Simulation summary

NaCl-type NaI, p-type carriers; r2SCAN+SOC; Seebeck coefficient at 900 K (doping 1e+18 per cm³): 767 μV/K; Seebeck coefficient at 900 K (doping 1e+19 per cm³): 569 μV/K; Seebeck coefficient at 900 K (doping 1e+20 per cm³): 372 μV/K; Seebeck coefficient at 900 K (doping 1e+21 per cm³): 188 μV/K
BaSrO₂ (space group #166), CB electrons; r2SCAN+SOC; Seebeck coefficient at 900 K (doping 1e+18 per cm³): -662 μV/K; Seebeck coefficient at 900 K (doping 1e+19 per cm³): -464 μV/K; Seebeck coefficient at 900 K (doping 1e+20 per cm³): -270 μV/K; Seebeck coefficient at 900 K (doping 1e+21 per cm³): -103 μV/K
TbAgSe₂ (space group #109), p-type carriers; r2SCAN+SOC (remark: The undoped crystal's own electrons and holes change the coefficient by 10 μV/K or more up to 10¹⁸ per cm³ at 900 K, and the second set's often at heavier doping and lower temperature too. Those values hang on the gap, and on giving electrons and holes the same relaxation time. r2SCAN usually makes a gap too narrow. In the DFT code and without spin-orbit coupling, HSE06 gives these bands a gap of 1.43 eV); Seebeck coefficient at 900 K (doping 1e+18 per cm³): 627 μV/K; Seebeck coefficient at 900 K (doping 1e+19 per cm³): 476 μV/K; Seebeck coefficient at 900 K (doping 1e+20 per cm³): 279 μV/K; Seebeck coefficient at 900 K (doping 1e+21 per cm³): 92 μV/K
PbVO₃Cl (space group #62), p-type carriers; HSE06+SOC; Seebeck coefficient at 900 K (doping 1e+18 per cm³): 800 μV/K; Seebeck coefficient at 900 K (doping 1e+19 per cm³): 602 μV/K; Seebeck coefficient at 900 K (doping 1e+20 per cm³): 404 μV/K; Seebeck coefficient at 900 K (doping 1e+21 per cm³): 209 μV/K
Cd2SnSiP4 (space group I-4), holes; HSE06+SOC; Seebeck coefficient at 900 K (doping 1e+18 per cm³): 725 μV/K; Seebeck coefficient at 900 K (doping 1e+19 per cm³): 527 μV/K; Seebeck coefficient at 900 K (doping 1e+20 per cm³): 332 μV/K; Seebeck coefficient at 900 K (doping 1e+21 per cm³): 154 μV/K
Rb₂SrCr₂O₈ (space group #166), CB electrons; r2SCAN+SOC; Seebeck coefficient at 900 K (doping 1e+18 per cm³): -831 μV/K; Seebeck coefficient at 900 K (doping 1e+19 per cm³): -633 μV/K; Seebeck coefficient at 900 K (doping 1e+20 per cm³): -434 μV/K; Seebeck coefficient at 900 K (doping 1e+21 per cm³): -236 μV/K
tetragonal perovskite SrHfO₃, p-type carriers; HSE06+SOC; Seebeck coefficient at 900 K (doping 1e+18 per cm³): 872 μV/K; Seebeck coefficient at 900 K (doping 1e+19 per cm³): 673 μV/K; Seebeck coefficient at 900 K (doping 1e+20 per cm³): 475 μV/K; Seebeck coefficient at 900 K (doping 1e+21 per cm³): 279 μV/K
AuInSe₂ (space group #121), CB electrons; HSE06+SOC; Seebeck coefficient at 900 K (doping 1e+18 per cm³): -570 μV/K; Seebeck coefficient at 900 K (doping 1e+19 per cm³): -376 μV/K; Seebeck coefficient at 900 K (doping 1e+20 per cm³): -208 μV/K; Seebeck coefficient at 900 K (doping 1e+21 per cm³): -88 μV/K
Na₂ZnV₂O₇ (space group #113), p-type carriers; r2SCAN+SOC; Seebeck coefficient at 900 K (doping 1e+18 per cm³): 803 μV/K; Seebeck coefficient at 900 K (doping 1e+19 per cm³): 605 μV/K; Seebeck coefficient at 900 K (doping 1e+20 per cm³): 406 μV/K; Seebeck coefficient at 900 K (doping 1e+21 per cm³): 209 μV/K
SrAl2(PO4)2F2 (space group P212121), holes; HSE06+SOC (remark: The holes are so heavy that they may hop rather than move in bands, which the calculation assumes); Seebeck coefficient at 900 K (doping 1e+18 per cm³): 838 μV/K; Seebeck coefficient at 900 K (doping 1e+19 per cm³): 640 μV/K; Seebeck coefficient at 900 K (doping 1e+20 per cm³): 441 μV/K; Seebeck coefficient at 900 K (doping 1e+21 per cm³): 243 μV/K
BaSr₂As₄ (space group #43), CB electrons; HSE06+SOC; Seebeck coefficient at 900 K (doping 1e+18 per cm³): -596 μV/K; Seebeck coefficient at 900 K (doping 1e+19 per cm³): -425 μV/K; Seebeck coefficient at 900 K (doping 1e+20 per cm³): -238 μV/K; Seebeck coefficient at 900 K (doping 1e+21 per cm³): -97 μV/K
TlInS₂ (space group #166), p-type carriers; HSE06+SOC; Seebeck coefficient at 900 K (doping 1e+18 per cm³): 585 μV/K; Seebeck coefficient at 900 K (doping 1e+19 per cm³): 394 μV/K; Seebeck coefficient at 900 K (doping 1e+20 per cm³): 204 μV/K; Seebeck coefficient at 900 K (doping 1e+21 per cm³): 87 μV/K
CdO (space group #221), CB electrons; r2SCAN+SOC (remark: The undoped crystal's own electrons and holes change the coefficient by 10 μV/K or more up to 10²⁰ per cm³ at 300 K, up to 10²⁰ at 600 K and up to 10²⁰ at 900 K, and the second set's often at heavier doping and lower temperature too. Those values, of which some even have their sign reversed, hang on the overlap, and on giving electrons and holes the same relaxation time. r2SCAN can close a real gap. HSE06 gives these bands no gap); Seebeck coefficient at 900 K (doping 1e+18 per cm³): 5 μV/K; Seebeck coefficient at 900 K (doping 1e+19 per cm³): 4 μV/K; Seebeck coefficient at 900 K (doping 1e+20 per cm³): -6 μV/K
PtHg₄ (space group #229), p-type carriers; r2SCAN+SOC (remark: The undoped crystal's own electrons and holes change the coefficient by 10 μV/K or more up to 10²¹ per cm³ at 300 K, up to 10²¹ at 600 K and up to 10²¹ at 900 K, and the second set's often at heavier doping and lower temperature too. Those values hang on the overlap, and on giving electrons and holes the same relaxation time. HSE06 gives these bands no gap); Seebeck coefficient at 900 K (doping 1e+18 per cm³): 39 μV/K; Seebeck coefficient at 900 K (doping 1e+19 per cm³): 39 μV/K; Seebeck coefficient at 900 K (doping 1e+20 per cm³): 39 μV/K; Seebeck coefficient at 900 K (doping 1e+21 per cm³): 35 μV/K
RhBi₂ (space group #2), p-type carriers; r2SCAN+SOC (remark: The undoped crystal's own electrons and holes change the coefficient by 10 μV/K or more up to 10²¹ per cm³ at 300 K, up to 10²¹ at 600 K and up to 10²¹ at 900 K, and the second set's often at heavier doping and lower temperature too. Those values hang on the overlap, and on giving electrons and holes the same relaxation time. HSE06 gives these bands no gap); Seebeck coefficient at 900 K (doping 1e+18 per cm³): 4 μV/K; Seebeck coefficient at 900 K (doping 1e+19 per cm³): 4 μV/K; Seebeck coefficient at 900 K (doping 1e+20 per cm³): 7 μV/K; Seebeck coefficient at 900 K (doping 1e+21 per cm³): 31 μV/K
Ba2YTaO6 (space group I4/m), holes; HSE06+SOC; Seebeck coefficient at 900 K (doping 1e+18 per cm³): 863 μV/K; Seebeck coefficient at 900 K (doping 1e+19 per cm³): 665 μV/K; Seebeck coefficient at 900 K (doping 1e+20 per cm³): 466 μV/K; Seebeck coefficient at 900 K (doping 1e+21 per cm³): 268 μV/K
NdBi₂O₄I (space group #123), p-type carriers; DFT-HSE06; Seebeck coefficient at 900 K (doping 1e+18 per cm³): 734 μV/K; Seebeck coefficient at 900 K (doping 1e+19 per cm³): 536 μV/K; Seebeck coefficient at 900 K (doping 1e+20 per cm³): 339 μV/K; Seebeck coefficient at 900 K (doping 1e+21 per cm³): 159 μV/K
arsenopyrite-type RuSbS, CB electrons; r2SCAN+SOC (remark: The undoped crystal's own electrons and holes change the coefficient by 10 μV/K or more up to 10¹⁹ per cm³ at 900 K, and the second set's often at heavier doping and lower temperature too. Those values hang on the gap, and on giving electrons and holes the same relaxation time. r2SCAN usually makes a gap too narrow. HSE06 gives these bands a gap of 1.49 eV); Seebeck coefficient at 900 K (doping 1e+18 per cm³): -228 μV/K; Seebeck coefficient at 900 K (doping 1e+19 per cm³): -592 μV/K; Seebeck coefficient at 900 K (doping 1e+20 per cm³): -418 μV/K; Seebeck coefficient at 900 K (doping 1e+21 per cm³): -230 μV/K
AgCd₂GaS₄ (space group #31), p-type carriers; HSE06+SOC; Seebeck coefficient at 900 K (doping 1e+18 per cm³): 724 μV/K; Seebeck coefficient at 900 K (doping 1e+19 per cm³): 526 μV/K; Seebeck coefficient at 900 K (doping 1e+20 per cm³): 331 μV/K; Seebeck coefficient at 900 K (doping 1e+21 per cm³): 154 μV/K
delafossite AgGaO₂ (space group #166), CB electrons; HSE06+SOC; Seebeck coefficient at 900 K (doping 1e+18 per cm³): -516 μV/K; Seebeck coefficient at 900 K (doping 1e+19 per cm³): -320 μV/K; Seebeck coefficient at 900 K (doping 1e+20 per cm³): -143 μV/K
CdAlCl₄ (space group #2), p-type carriers; HSE06+SOC (remark: The holes are so heavy that they may hop rather than move in bands, which the calculation assumes); Seebeck coefficient at 900 K (doping 1e+18 per cm³): 788 μV/K; Seebeck coefficient at 900 K (doping 1e+19 per cm³): 590 μV/K; Seebeck coefficient at 900 K (doping 1e+20 per cm³): 391 μV/K; Seebeck coefficient at 900 K (doping 1e+21 per cm³): 184 μV/K
Ba₂SrWO₆ (space group #12), CB electrons; r2SCAN+SOC; Seebeck coefficient at 900 K (doping 1e+18 per cm³): -725 μV/K; Seebeck coefficient at 900 K (doping 1e+19 per cm³): -527 μV/K; Seebeck coefficient at 900 K (doping 1e+20 per cm³): -331 μV/K; Seebeck coefficient at 900 K (doping 1e+21 per cm³): -150 μV/K
Hg2(H4TeO6)(H6TeO6)·2H2O (space group P-1), electrons; HSE06+SOC; Seebeck coefficient at 900 K (doping 1e+18 per cm³): -698 μV/K; Seebeck coefficient at 900 K (doping 1e+19 per cm³): -500 μV/K; Seebeck coefficient at 900 K (doping 1e+20 per cm³): -302 μV/K; Seebeck coefficient at 900 K (doping 1e+21 per cm³): -108 μV/K
BaGeS₂ (space group #14), CB electrons; HSE06+SOC; Seebeck coefficient at 900 K (doping 1e+18 per cm³): -707 μV/K; Seebeck coefficient at 900 K (doping 1e+19 per cm³): -509 μV/K; Seebeck coefficient at 900 K (doping 1e+20 per cm³): -315 μV/K; Seebeck coefficient at 900 K (doping 1e+21 per cm³): -141 μV/K